DFT results

Compound, Space group, Case, Method, Density of states within about 0.4 eV of the Fermi level [states/eV per atom]
HfZr5Al6, C2/m, middle pair, HISS, 0.477
La2Pd3RuGe4, P-4m2, "neutral Ge vacancy (site 1 of 3), 30-atom cell", optB88-vdW, 0.547